* ScGa₂AlO₆ (space group R3): SevenNet-l3i5 (machine-learned potential) isotropic shear modulus μ (Hill approximation) 84.77 GPa, Hill Young's modulus EH 221.6 GPa, elastic modulus C11 341.6 GPa, elastic modulus C12 159.8 GPa, elastic modulus C13 109.8 GPa, elastic modulus C33 293.0 GPa
* Ge5SiN8 (space group I-4): MACE-MPA-0 (machine-learned potential) isotropic shear modulus μ (Hill approximation) 95.35 GPa, Hill Young's modulus EH 244.6 GPa, elastic modulus C11 268.5 GPa, elastic modulus C12 149.8 GPa, elastic modulus C13 145.7 GPa, elastic modulus C33 267.2 GPa